Mg5CuO6 (Cmmm)
functional: DFT-PBEsol
N(E) within ~0.4 eV of EF: 0.160 states/eV per atom
DOS spin polarization near EF: -19.87 %
maximum local spin moment: 0.322 Bohr magnetons

InAg7O4 (C2/m), +2.25% biaxial strain in the (001) plane, other dimensions held
functional: DFT-PBE
remark: doubtful: the average over energy may be far from the value at the Fermi level itself, and can even change the other way
N(E) within ~0.4 eV of EF: 0.071 states/eV per atom

InNbTe4 (Imma), on the lattice of BiNbTe4
functional: DFT-r2SCAN
N(E) within ~0.4 eV of EF: 0.498 states/eV per atom

TiTaO4 (P-42_1m), -0.75% biaxial strain in the (001) plane
functional: DFT-PBEsol
N(E) within ~0.4 eV of EF: 0.525 states/eV per atom
DOS spin polarization near EF: 41.92 %
maximum local spin moment: 0.515 Bohr magnetons
total energy per atom referenced to zero strain: 1.570 meV per atom
avg. in-plane stress (+ = tension): -2.792 GPa